First-principles data

Task: estimate the PBE0@PBE result for the (11-20) surface plane of trigonal GaAlB2N4 (P3m1) (d_slab = 5.8 Å).
Answer: E_vac − E_VBM 6.32 eV

Q: What does DFT-LDA give for a neutral Sn-on-Si antisite (next to 3 C) in Sn2Si3C4Ge (Cm) (30-atom cell, from the pure elements) (remark: doubtful: it includes the strain energy of another functional's geometry)?
A: The E_f is 0.23 eV.

Q: What does SevenNet-l3i5 (machine-learned potential) give for fluorine substituting for oxygen (F(O)) in tetragonal CuO (cupric oxide) (P42/mmc) (1/16 substitution)?
A: The substitution energy E_sub is -0.73 eV.

Task: estimate the r2SCAN meta-GGA result for antimony substituting for tin (Sb(Sn)) in orthorhombic SnSiO4 (C2221) (1/4 substitution).
Answer: unit-cell edge length a 7.523 Å, b-axis lattice constant 6.834 Å, length of lattice vector c 7.648 Å, mean dopant–neighbour distance over the 4 closest atoms 1.975 Å and per-atom volume change ΔV/V0 1.671 %